[r2SCAN+SOC] Mg4Pt2PdAu [R-3m], Ag substituting for Pt (Ag_Pt), 1 of 8 replaced: density of states N(E) averaged over approximately EF ± 0.4 eV = 0.319 states/eV per atom
[GGA-PBEsol] Y2Ir6Al3B [P-6m2]: density of states N(E) averaged over approximately EF ± 0.4 eV = 0.503 states/eV per atom, maximum zone-centre vibrational frequency of the computational cell = 550.0 1/cm